When Cr$_{2}$SeS$_{2}$ [C2/c, monoclinic] is calculated with r²SCAN (remark: the magnetic order is undecided), the magnetic moment is 0.3 μB/atom. When ZnH4C4O4 [C2] is calculated with GGA-PBE, the density is 2.03 g/cm³, the energy above competing phases is 96 meV/atom and the cohesive energy is 4.93 eV/atom.